First-principles data

Crystal  Symmetry  Functional  Formation enthalpy [eV atom⁻¹]
triclinic PtSe₅SF₂  P1, #1  r2SCAN+rVV10  -0.49
rhombohedral BaSrSeTe  R3m, #160  RPA@r2SCAN  -2.19